Calculated properties

| Crystal | System | Theory | Remark | Result |
|---|---|---|---|---|
| interstitial C at the 52.2° Σ75 asymmetric GB in bcc Mo with (3 -4 0)/(2 -11 10) planes | number 2 of 140 candidate sites, most stable first, ranked by a machine-learned force field, solute areal density 0.67 nm⁻² | LAK + Landauer transport | the same calculation in r2SCAN missed its lab check on pure metals' clean boundaries | solute contribution to the specific grain boundary resistance 0.014 fΩ m²; ASR (area-specific resistance) 1.01 fΩ m²; mean electron reflection probability for incidence from the (3 -4 0) grain 53.9 %; mean electron reflection probability for incidence from the (2 -11 10) grain 53.1 %; Landauer conductance divided by cross-sectional area 0.5284 ×10¹⁵ S/m² |
| Ti at the Σ3 (111)[1-10] symmetric tilt grain boundary (coherent twin) in fcc Cu | substituting for Cu, 3.01 solute atoms per nm² | r²SCAN + Landauer transport | this method missed its lab check on pure metals' clean boundaries; the solute hardly binds there; the solute's site lies off the boundary plane; may not be converged | solute contribution to the specific grain boundary resistance 0.496 fΩ m²; ASR (area-specific resistance) 0.521 fΩ m²; R̄ 36.8 %; Landauer conductance divided by cross-sectional area 0.7056 ×10¹⁵ S/m² |
| N-decorated (11-22)[1-100] symmetric tilt grain boundary in hcp Ru | interstitial, 1.06 solute atoms/nm² | LAK + Landauer transport | the same calculation in r2SCAN missed its lab check on pure metals' clean boundaries; may not be converged | solute contribution to the specific grain boundary resistance 0.048 fΩ m²; ASR (area-specific resistance) 0.441 fΩ m²; R̄ 42.6 %; Landauer conductance divided by cross-sectional area 0.9662 ×10¹⁵ S/m² |